Computed values

H interstitial defect in the vicinity of the monoclinic HfO2(001)/a-SiO2 interface, 0.9 Å from interface 1 in a-SiO2, bonded to 1 O for q = +1 and to 1 Si for q = -1 | HISS (remark: one site in one model; shallow levels aren't counted) | stable charge state (EF at VBM of monoclinic HfO2) 1 e | defect charge state favoured when the Fermi level sits at the conduction-band minimum of m-HfO2 -1 e